When ordered Sn$_{0.25}$Ge$_{0.25}$Si$_{0.5}$O$_2$ (Cmm2, #35) is calculated with SevenNet-l3i5 (machine-learned potential), the lowest optical phonon at the zone centre (negative if imaginary) is 177.7 cm⁻¹.